Calculations on Ga on N's site in wurtzite GaN in P63mc (charge 0, spin 1, about C3v symmetry, nucleus: Ga with 4 N at 1.93 to 1.96 Å, 4.98 Å from the atom with the most spin, mean of 6 alike) with DD-PBE0 on HSE06 geometries (remark: the isotropic part lacks core polarization) yield an isotropic ⁶⁹Ga hyperfine coupling a of 25.2 MHz and an axial ⁶⁹Ga hyperfine coupling b (A∥ = a + 2b) of 1.92 MHz.